Calculated properties

Q: What does r2SCAN molecular dynamics give for the recoil ejection of F from the surface of p(2×2)-reconstructed Si(100) slab (initially adsorbate-free, tilted dimers) with F added at a surface density of 1.7 nm⁻² (outermost F atom with 1 F-Si bond to the surface, 6.785 eV recoil along the outward surface normal, 1.18 nm² cell, 0 K, single trajectory)?
A: The surface-normal KE of F (t = 6.78 fs) is 5.18 eV, the surface-normal KE of F (t = 14.93 fs) is 3.32 eV, the surface-normal KE of F (t = 23.28 fs) is 2.20 eV, the surface-normal KE of F (t = 35.69 fs) is 1.40 eV, the surface-normal KE of F (t = 50.7 fs) is 1.01 eV and the surface-normal KE of F (t = 67.66 fs) is 0.84 eV.